Sr₄ZrN₄ [P1̄], gap: G0W0, wavelength: 589, thickness: 500 by an independent-particle absorption spectrum (r2SCAN, shifted to G0W0's gap) → calculated offset of the absorption edge above Eg 0.72 eV, refractive index at a wavelength of 589 nm 2.55, birefringence at 589 nm 0.109
trechmannite (AgAsS₂) by HSE06 → Nv*K* for holes (HSE06) 4.6, mh* in the lightest direction (HSE06) 1.84 m0, maximum effective mass of holes over all directions with the HSE06 hybrid functional 1.97 m0, minimum vertical separation between the two highest valence bands near the VBM (HSE06) 0.01 eV, assured hole complexity factor calculated with the HSE06 hybrid functional 4.6, assured HSE06 hole DOS effective mass 5.35 m0
TaCo4Al3 [I4/mmm] by r2SCAN → formation enthalpy -0.49 eV per atom
Y₁₈AgCu₅Si₆S₄₂ (011̄2) [R3] by r2SCAN (remark: perhaps lowered by a distortion) → surface energy σ 0.73 J m⁻²
Tl3AsO4 [P63] by r2SCAN → bulk modulus K 11 GPa
Y₁₂Ni₆In [Im3̄] by r2SCAN+rVV10 → volumetric mass density 5.60 g/cm3, formation energy ΔEcp relative to the most competing phases -6 meV/atom, atomisation energy per atom 4.77 eV per atom, density of states at the Fermi level 0.88 per eV per atom
LuCoAl [Amm2] by r2SCAN → calculated E_gap 0.00 eV
YRuIn₂ [Cmcm] by r2SCAN → volumetric mass density 8.01 g/cm3, formation energy ΔEcp relative to the most competing phases 29 meV/atom, atomisation energy per atom 4.23 eV per atom, density of states at the Fermi level 0.45 per eV per atom